Calculated properties

crystal & space group & case & method & remark & computed E_gap [eV] \\
\hline
AlMoCo6 & P-6m2 & - & r²SCAN & doubtful & 0.00 \\
Hf2N2FBr & - & 2D sheet & GGA-PBE & - & 2.47 \\